Computed values

We ran r²SCAN on an O atom (bonded to 1 In, 1 Ga and 1 Zn; 3.22 Å from the defect) at an O vacancy (charge +2; the missing O was bonded to 2 In and 2 Ga; nearest metals In at 2.2 Å, Ga at 2.3 Å, Ga at 2.4 Å, In at 2.7 Å and Ga at 3.3 Å) in amorphous InGaZnO4 (remark: such values missed their lab check; a learned potential made the glass; the sign means little, as η is near 1) and found that its ¹⁷O C_Q is 4.06 MHz and its EFG asymmetry parameter η is 0.94.